Computed values

We ran PBE on the (0001) face of C40 tantalum digermanide (film thickness 13.6 Å) and found that its work function is 4.37 eV. When the V_Te[0] defect in a sheet of hafnium ditelluride (cell size N_atoms = 36) is calculated with PBEsol, the work function is 4.65 eV. We ran PBEsol on the (100) face of monoclinic ruthenium nickel germanide (RuNiGe2) (P2_1, No. 4) (film thickness 4.7 Å) and found that its work function is 4.55 eV. We ran PBEsol on the (100) face of tetragonal Ti4CN (I-4m2, No. 119) (film thickness 4.2 Å) and found that its work function is 3.61 eV. When the (010) face of Co2Si-type dinickel germanide (film thickness 7.6 Å) is calculated with PBEsol, the work function is 4.90 eV. When the (001) face of B20 nickel monosilicide (P2_13, No. 198) (film thickness 9.0 Å) is calculated with optB86b-vdW, the work function is 4.90 eV. In experiments on NiSi (Pnma), the work function is 4.82 eV. We ran PBE on the (001) face of orthorhombic Mg2Cd intermetallic (Cmcm, No. 63) (film thickness 12.6 Å) and found that its work function is 3.81 eV. When the (11-20) face of rhombohedral tin hafnium germanide (SnHfGe2) (R3m, No. 160) (film thickness 8.7 Å) is calculated with LDA (remark: doubtful: the cells may differ in a second way, such as a distortion that only some of them made, so their differences needn't come from the stated change), the work function is 4.63 eV. We ran PBEsol on the (10-10) surface of Ta2GaC MAX phase (P63/mmc) (8.0 Å film) and found that its work function is 4.34 eV. When a thin film exposing the (110) face of magnesium tantalum nitride (MgTaN2) (film thickness ~9 Å, {100}-oriented with respect to the parent cubic axes, Cd in place of the outermost Mg) is calculated with PBEsol, the work function is 2.84 eV. We ran PBE on the (100) face of orthorhombic hafnium niobium nitride (HfNb3N4) (Imm2, No. 44) (film thickness 6.0 Å) and found that its work function is 3.84 eV. When a (110) film of MgRh (about 11 Å thick, with Ir for the outermost Rh) is calculated with PBEsol, the work function is 4.41 eV. When a thin film exposing the (010) face of TiAl2 intermetallic (~12 Å thick, outermost Al replaced by Co) is calculated with LDA, the work function is 4.12 eV. We ran PBEsol on the F_O defect in a sheet of tin monoxide (F doping level: 25%) and found that its work function is 3.07 eV. We ran r²SCAN on the (110) surface of NiSiAs (F-43m) (9.9 Å film) and found that its work function is 4.80 eV. When the (001) face of body-centered cubic tantalum (film thickness 13.3 Å) is calculated with PBEsol, the work function is 3.88 eV. In the lab, it shows a work function of 4.15 eV (single crystal, (001) face). We ran PBEsol on the (001) face of NaCl-type hafnium carbide (film thickness 11.4 Å) and found that its work function is 4.23 eV. As measured, HfC (Fm-3m) has a work function of 3.4 eV. When a 2D sheet of rhombohedral indium(III) telluride (R-3m, No. 166) (number of layers: 2) is calculated with PBEsol+D3(BJ), the work function is 5.23 eV. We ran PBEsol on the (101) face of phi-AgIn2 (I4/mcm, No. 140) (film thickness 11.2 Å) and found that its work function is 4.13 eV. When the (110) face of monoclinic niobium tantalum carbide (Nb4Ta2C3) (C2/m, No. 12) (film thickness 9.2 Å) is calculated with PBE, the work function is 3.29 eV. When the (110) face of B2 TiZn (film thickness 11.0 Å) is calculated with PBEsol, the work function is 4.32 eV. When the (110) surface of HfZrZn (I4mm) (4.5 Å film) is calculated with PBEsol, the work function is 4.24 eV. We ran PBE on a thin film exposing the (111) face of AuBi2 intermetallic (~8 Å thick, outermost Bi replaced by Sn) and found that its work function is 4.01 eV. We ran vdW-DF-C09 on a 2D sheet of monoclinic niobium molybdenum sulfide (NbMoS4) (Cm, No. 8) (1-layer) and found that its work function is 6.15 eV. When the (001) surface of TiGeSi (C2/c) (4.4 Å film) is calculated with PBEsol, the work function is 3.97 eV. When the N_C defect in a sheet of carbon (1/32 substitution) is calculated with HSE06 (remark: doubtful), the work function is 3.45 eV. When the (11-20) face of rhombohedral Si2CGe (R3m, No. 160) (film thickness 5.1 Å) is calculated with PBEsol, the work function is 4.82 eV. We ran PBEsol on the (010) face of orthorhombic zirconium titanium silicide (ZrTiSi4) (Amm2, No. 38) (film thickness 3.6 Å) and found that its work function is 4.37 eV. When the (100) face of tetragonal Nb4CN2 (I-4m2, No. 119) (film thickness 6.6 Å) is calculated with PBEsol, the work function is 3.43 eV. We ran HSE06 on the (100) face of orthorhombic Nb2AsP (Pmm2, No. 25) (film thickness 8.4 Å) and found that its work function is 4.88 eV. We ran PBEsol on the (010) surface of VMnAlB2 (Amm2) (7.3 Å film) (remark: doubtful) and found that its work function is 4.43 eV. When the (001) face of orthorhombic Ag2CuAl2 intermetallic (Immm, No. 71) (film thickness 13.6 Å) is calculated with revPBE+D3(BJ), the work function is 4.13 eV.